Simulation summary

crystal, symmetry, system, theory, remark, result
Ti4NbGa3, No. 139, -, DFT (PBEsol), without LO-TO splitting, maximum zone-center phonon frequency (no LO-TO splitting) 285 cm⁻¹
PdSnSe4, -, sheet, HISS, -, EA 5.07 eV